| Formula | Space group | System | Theory | V/N [A^3/atom] |
|---|---|---|---|---|
| Zn3CoTe5 | P21 | - | r2SCAN+rVV10 | 27 |
| YRuClO6 | Pc | - | r2SCAN+rVV10 | 15 |
| Ba3Ti2VN6 | P4/nmm | - | r2SCAN meta-GGA | 16 |
| YVCo3 | Pmmn | - | r2SCAN meta-GGA | 15 |
| Ge3S5 | C2221 | - | r2SCAN+rVV10 | 24 |
| InGa5N4 | R-3m | - | r2SCAN meta-GGA | 14 |
| Cr3SnN | P-4m2 | - | r2SCAN meta-GGA | 14 |
| ZnBe2Te3 | Imm2 | - | r2SCAN+rVV10 | 24 |
| SrTiN2 | P21/c | - | r2SCAN meta-GGA | 16 |
| CsOsO4 | I41/a | - | r2SCAN meta-GGA | 21 |
| LiCa6Ni3O12 | R32 | - | r2SCAN meta-GGA | 11 |
| K2Sb2Te3 | R-3m | - | rev-vdW-DF2 | 41 |
| SrMnGa2O6 | C2/c | - | r2SCAN+U | 12 |
| BaPdAl2O5 | C2 | - | r2SCAN meta-GGA | 15 |
| Cu2ZnAs2 | P-421m | - | r2SCAN+rVV10 | 17 |
| Bi2O5 | C2/c | non-spin-polarized | r2SCAN+rVV10 | 13 |
| RbSrSnNbO6 | F-43m | - | r2SCAN meta-GGA | 13 |
| MnRuO4 | P21/c | - | r2SCAN+U | 10 |
| InCr2W2O3F9 | R32 | - | r2SCANh | 13 |
| Cu2SnO5 | C2/c | - | r2SCAN+rVV10 | 11 |
| CrFe5C3 | P2/m | - | DFT (PBEsol) | 9 |
| CuIn2GeO6 | Pnma | - | r2SCAN meta-GGA | 11 |
| NiFe2SiO6 | C2/m | - | HSE06 hybrid DFT | 10 |
| PtAu2CrO6 | P21/c | - | r2SCAN+U | 13 |